DFT (PBE) predicts that Ba2CaReO6 (Fm-3m) (at 3 GPa) has an electronic DOS in a window of about ±0.2 eV centered on the Fermi energy of 0.403 states/eV per atom.